{"formula": "amorphous In-Zn-O with In:Zn = 1:2", "case": "H atom (of a hydroxyl; nearest O at 0.973 and 2.33 Å; its O has Zn at 1.98 Å (which has 4 O), Zn at 2.12 Å (4 O), In at 2.57 Å (6 O)) at interstitial H (charge -1; as a hydroxyl; nearest metals Zn at 2.5 Å, Zn at 2.5 Å, Zn at 2.7 Å, In at 2.9 Å and Zn at 3.1 Å)", "xc": "HSE06 on r2SCAN geometries", "remark": "such values missed their lab check, which had only other elements; a learned potential made the glass; it may ionize in a larger cell; metals trap two of the electrons, and in HSE06 such forms are almost never as stable as charge +1; includes a lasting rearrangement of the glass", "quadrupolar coupling C_Q(²H) [MHz]": 0.282, "EFG tensor asymmetry": 0.03}
{"formula": "beta-Si3N4", "sg": "P63/m", "case": "vacancy of Si next to interstitial O, charge -3, Cs symmetry", "xc": "RPBE at r2SCAN's lattice", "remark": "the defect has a further local mode, which wasn't calculated", "O-N bond distance at the defect site [Å]": 1.361}